Calculated properties

According to r²SCAN+rVV10//rev-vdW-DF2, I/NiSi2(111) (adatom, Si-terminated surface, preadsorbed Cl at 8.7 nm⁻²) (1.15 nm² cell) (remark: the same calculation in rev-vdW-DF2 missed its lab check on clean surfaces; the surface itself rearranges; the layer rearranges into a higher form than its reference, and a lower one may exist) has an energy of adsorption (negative = exothermic) of -1.17 eV and a change in adsorption energy relative to the clean surface (positive = weaker binding) of 1.42 eV. At the r²SCAN+rVV10 in VASP level, CO adsorbed on Si(111), with one F on each top Si atom (coverage 0.87 per nm², intact) (remark: not checked against measurements; an idealized termination) shows an adsorption energy, defined as E(adsorbate/surface) − E(surface) − E(free adsorbate) of -0.09 eV. At the r²SCAN+rVV10//rev-vdW-DF2 level, HCHO on C6H6/Mo(110) at a precoverage of 1.7 C6H6/nm² (1.75 nm² cell) (remark: the same calculation in rev-vdW-DF2 missed its lab check on clean surfaces) shows an energy of adsorption (negative = exothermic) of -2.68 eV. According to HSE06-D3//r²SCAN+rVV10, HBr adsorbed on fluorinated monoclinic ZrO2(001) with 7.5 bridging F per nm² (coverage 0.93 per nm², intact) (remark: not checked against measurements; at best metastable, as a reacted form is lower in r2SCAN+rVV10) has an adsorption energy, defined as E(adsorbate/surface) − E(surface) − E(free adsorbate) of -0.59 eV. At the RPBE//rev-vdW-DF2 level, CH3/MoSi2(110) (tetragonal phase, Mo/Si-terminated) (remark: the same calculation in rev-vdW-DF2 missed its lab check) shows an energy of adsorption (negative = exothermic) of -1.48 eV and a formation energy with CH4(g) and H2(g) as reference states of 0.89 eV. According to HSE06-D3//r²SCAN+rVV10, CF2 adsorbed on the clean InAs(110) surface (coverage 0.64 per nm², intact) (remark: the same calculation in r2SCAN+rVV10 missed its lab check; a bond of the surface opens) has an adsorption energy, defined as E(adsorbate/surface) − E(surface) − E(free adsorbate) of -1.02 eV. According to ωB97M-V//r²SCAN+rVV10, hexafluorobutadiene adsorbed on Si0.5Ge0.5(100)-(2×1), with one Cl on each dimer atom (coverage 0.82 per nm², intact) (remark: not checked against measurements; one random arrangement of the alloy) has an adsorption energy, defined as E(adsorbate/surface) − E(surface) − E(free adsorbate) of -0.34 eV. At the RPBE//rev-vdW-DF2 level, chd adsorbed on Rh(111) precovered with 1.9 (Cp) per nm² (1.57 nm² cell, chd: 1,3-cyclohexadiene) (remark: the same calculation in rev-vdW-DF2 missed its lab check on clean surfaces) shows an energy of adsorption (negative = exothermic) of -0.12 eV. At the rev-vdW-DF2 level, WBr5 adsorbed on Si-terminated tetragonal WSi2(112) precovered with 5.6 Br per nm² (1.24 nm² cell) (remark: this method missed its lab check on clean surfaces; the surface itself rearranges; the layer rearranges into a higher form than its reference, and a lower one may exist; the layer has a lower arrangement that the search missed) shows an energy of adsorption (negative = exothermic) of -0.45 eV. According to RPBE//rev-vdW-DF2, AlH3(N(CH3)3) adsorbed on Al-terminated Al3Ti(110) precovered with 17.1 Al per nm² (1.4 nm² cell) (remark: the same calculation in rev-vdW-DF2 missed its lab check on clean surfaces) has an energy of adsorption (negative = exothermic) of -0.16 eV and a change in adsorption energy relative to the clean surface (positive = weaker binding) of 0.47 eV. According to rev-vdW-DF2//r²SCAN+rVV10, EtOH adsorbed on GaN(10-10), with one F on each top Ga and one H on each top N (coverage 1.01 per nm², intact) (remark: not checked against measurements) has an adsorption energy, defined as E(adsorbate/surface) − E(surface) − E(free adsorbate) of -0.80 eV. At the r²SCAN+rVV10//rev-vdW-DF2 level, Ni(CO)4 adsorbed on the CH3-precovered (3.5 nm⁻²), Ni/Si-terminated NiSi(111) surface (1.16 nm² cell) (remark: the same calculation in rev-vdW-DF2 missed its lab check on clean surfaces) shows an energy of adsorption (negative = exothermic) of -0.43 eV. According to r²SCAN+rVV10//rev-vdW-DF2, RuO4/Al-terminated RuAl(100) with an H precoverage of 16.7 nm⁻² (1.07 nm² cell) (remark: the same calculation in rev-vdW-DF2 missed its lab check on clean surfaces; the surface itself rearranges; the layer rearranges into a higher form than its reference, and a lower one may exist) has an energy of adsorption (negative = exothermic) of -8.40 eV and a change in adsorption energy relative to the clean surface (positive = weaker binding) of -0.12 eV. At the r²SCAN+rVV10//rev-vdW-DF2 level, NH3 adsorbed on Al/Cu-terminated θ-CuAl2(101) (remark: the same calculation in rev-vdW-DF2 missed its lab check) shows an energy of adsorption (negative = exothermic) of -1.02 eV. According to ωB97M-V//r²SCAN+rVV10, RuO4 on rutile TiO2(110) with a fluorinated surface of 5.2 terminal and 5.2 bridging F per nm² (coverage 0.87 per nm², intact) (remark: not checked against measurements; depends on the slab's thickness; the surface is metastable, as it has a lower form) has an adsorption energy, defined as E(adsorbate/surface) − E(surface) − E(free adsorbate) of -0.36 eV. At the rev-vdW-DF2 level, NH3 adsorbed on Ru(0001) with an Cl precoverage of 5.9 nm⁻² (1.02 nm² cell) (remark: this method missed its lab check on clean surfaces) shows an energy of adsorption (negative = exothermic) of -1.43 eV and a change in adsorption energy relative to the clean surface (positive = weaker binding) of -0.24 eV. At the RPBE//rev-vdW-DF2 level, ScCl3 adsorbed on the C2H5-precovered (5.2 nm⁻²), Al/Sc-terminated Al3Sc(111) surface (1.16 nm² cell) (remark: the same calculation in rev-vdW-DF2 missed its lab check on clean surfaces) shows an energy of adsorption (negative = exothermic) of -0.14 eV. According to HSE06-D3//r²SCAN+rVV10, N2O adsorbed on aminated monoclinic HfO2(001), with 3.8 bridging NH2 and 3.8 bridging OH per nm² (coverage 0.95 per nm², intact) (remark: not checked against measurements; the surface is metastable, as it has a lower form) has an adsorption energy, defined as E(adsorbate/surface) − E(surface) − E(free adsorbate) of -0.34 eV. At the ωB97M-V//r²SCAN+rVV10 level, AsH3 on C-type (bixbyite) In2O3(111) after fluorination to 3.4 bridging F per square nanometre (coverage 0.56 per nm², intact) (remark: not checked against measurements) shows an adsorption energy, defined as E(adsorbate/surface) − E(surface) − E(free adsorbate) of -0.70 eV. At the r²SCAN+rVV10//rev-vdW-DF2 level, PtF6 adsorbed on Si-terminated PtSi(011) (axes b < a < c) precovered with 3.8 CH3 per nm² (1.58 nm² cell) (remark: the same calculation in rev-vdW-DF2 missed its lab check on clean surfaces; an adsorbed state may be short-lived; it may split as it lands) shows an energy of adsorption (negative = exothermic) of -7.66 eV. At the optB88-vdW//rev-vdW-DF2 level, N2O adsorbed on Ir(111) precovered with 7.8 CO per nm² (1.03 nm² cell) (remark: the same calculation in rev-vdW-DF2 missed its lab check on clean surfaces; the layer rearranges into a higher form than its reference, and a lower one may exist) shows an energy of adsorption (negative = exothermic) of -0.21 eV and a change in adsorption energy relative to the clean surface (positive = weaker binding) of 0.38 eV. At the r²SCAN+rVV10//rev-vdW-DF2 level, Al(dmap)I2 adsorbed on Al/Cu-terminated η2-CuAl(001) (axes b < c < a) (dmap: 1-dimethylamino-2-propoxide) (remark: the same calculation in rev-vdW-DF2 missed its lab check; some starts fell apart, so it may be short-lived) shows an energy of adsorption (negative = exothermic) of -2.58 eV and a formation energy referenced to solid Al and gaseous CH4, H2O, NH3, HI and H2 of -1.47 eV. According to optB88-vdW//rev-vdW-DF2, AlI3 adsorbed on the PF3-precovered (3.0 nm⁻²), Al/Rh-terminated RhAl(110) surface (1.01 nm² cell) (remark: the same calculation in rev-vdW-DF2 missed its lab check on clean surfaces; a bond is so stretched that an adsorbate may be little more than its pieces; an adsorbed state may be short-lived; it may split as it lands) has an energy of adsorption (negative = exothermic) of -2.58 eV and a change in adsorption energy relative to the clean surface (positive = weaker binding) of 0.40 eV. According to RPBE//rev-vdW-DF2, CH3NCH2 on Al-terminated NiAl(100) (remark: the same calculation in rev-vdW-DF2 missed its lab check) has an energy of adsorption (negative = exothermic) of -1.84 eV and a formation energy referenced to gas-phase CH4, NH3 and H2 of 1.48 eV.